First-principles data

Y2Mo4O15 (space group P21/c), (011) surface; DFT-r2SCAN; surface energy: 0.5 J m⁻²
Ca₂La₃GeAs₂N (1 1 1) surface (space group Cmcm); DFT-r2SCAN; surface energy: 0.9 J m⁻²
LaZnPO (1 0 1) surface (space group P4/nmm); r2SCAN+rVV10; surface energy: 1.1 J m⁻²
Li₂BeSnTe₄ (1 1 1) surface (space group I4̄2m); r2SCAN+rVV10 (remark: may be polar); surface energy: 0.5 J m⁻²